First-principles data

* SiO2 on Si0.75Ge0.25(001) strained to Si, Si dangling bond (backed by two Si and one Ge, a model of the Pb1 centre) near the interface, 1.0 Å into the Si0.75Ge0.25 from interface 1, total charge 0, reaction: Si• + H2S → Si-SH + H: LC-ωPBE (remark: one path at one site in one model; the bonds that change differ from those named; an end point may not be fully relaxed; not checked against measurements) EIS relative to neutral DB + H₂S(g) 0.32 eV, transition-state energy relative to the isolated neutral dangling bond and gas-phase H₂S 2.03 eV, final-state energy relative to the isolated neutral dangling bond and gas-phase H₂S 1.78 eV
* a Si dangling bond (backed by two O and one Si) near the interface of SiO2 on Si(110), 1.4 Å into the amorphous SiO2 from interface 1, total charge 0, reaction: among the atoms of Si• + H2S, a step that breaks S-H and forms Si-H: LC-ωPBE (remark: one path at one site in one model; the reactants have a lower arrangement; not checked against measurements) EIS relative to neutral DB + H₂S(g) 0.75 eV